1. Al4La3Si6 (P-3m1, no. 164): DFT (r2SCAN) elastic tensor component C11 131 GPa, elastic tensor component C12 53.7 GPa, elastic tensor component C13 49.9 GPa, elastic tensor component C33 136 GPa, elastic tensor component C44 52.3 GPa, elastic tensor component C14 14.1 GPa
2. SrIrPdAl2 (P4/nmm): DFT (r2SCAN) elastic tensor component C11 141 GPa, elastic tensor component C12 68.4 GPa, elastic tensor component C13 96.8 GPa, elastic tensor component C33 140 GPa, elastic tensor component C44 38.0 GPa, elastic tensor component C66 13.8 GPa